DFT results

1. Mg2Cd2ZnTe5 in Cm, neutral Te vacancy (next to 1 Cd, 2 Mg and 1 Zn), 30-atom cell, from the pure elements: PBEsol+D3 (remark: doubtful: it includes the strain energy of another functional's geometry) energy of formation 3.1 eV
2. monoclinic ordered In₀.₂₅Ga₀.₂₅Al₀.₅N in #6, Ga_Al (q = 0) center (site 1 of 2), 32-site supercell, all Δμ = 0 relative to the elemental phases: DFT-PBE (remark: doubtful: it includes the strain energy of another functional's geometry) energy of formation 2.0 eV
3. monoclinic ordered W₀.₇₅Mo₀.₂₅S₀.₅Se₁.₅ in #8, Moᵢ (q = 0) center, 24-site supercell, all Δμ = 0 relative to the elemental phases: rev-vdW-DF2 energy of formation 3.6 eV
4. rhombohedral ordered Mg₀.₅Zn₀.₅O in #166, V_Zn (q = 0) center, 28-site supercell, all Δμ = 0 relative to the elemental phases: PBEsol+D3(BJ) energy of formation 5.8 eV
5. rhombohedral TlVC₂ in #160, v_Tl (q = 0) center, 28-site supercell, all Δμ = 0 relative to the elemental phases: DFT-PBE energy of formation 2.5 eV
6. WSSe in P-6m2, neutral W vacancy (next to 6 Se), 24-atom cell, from the pure elements: DFT (LDA) (remark: doubtful: it includes the strain energy of another functional's geometry) energy of formation 5.0 eV
7. Pt7PdGeSi7 in Pm, neutral Ge-on-Pt antisite (site 3 of 5), 32-atom cell, from the pure elements: DFT-r2SCAN energy of formation 3.4 eV
8. C14 Mg₂Y, V_Mg (q = 0) center (site 1 of 2), 36-atom host supercell, Y-rich regime: r2SCAN+rVV10 (remark: doubtful: it includes the strain energy of another functional's geometry) energy of formation 1.4 eV
9. trigonal K₂Sb₂ZrS₆ in #147, V_Sb (q = 0) center, 33-site supercell, all Δμ = 0 relative to the elemental phases: DFT-PBEsol energy of formation 2.5 eV
10. tetragonal Fe₃Co₂Ni in #123, Co_Ni (q = 0) center, 24-site supercell, all Δμ = 0 relative to the elemental phases: DFT-PBEsol (remark: doubtful: it includes the strain energy of another functional's geometry) energy of formation -0.2 eV
11. Hf₂CSn MAX phase, Nᵢ (q = 0) center, 32-site supercell, all Δμ = 0 relative to the elemental phases: LAK (remark: doubtful: it includes the strain energy of another functional's geometry) energy of formation 0.4 eV
12. m-gallium telluride, V_Ga (q = 0) center (site 1 of 3), 36-atom host supercell, Ga-rich regime: optB88-vdW (remark: doubtful: it includes the strain energy of another functional's geometry) energy of formation 1.5 eV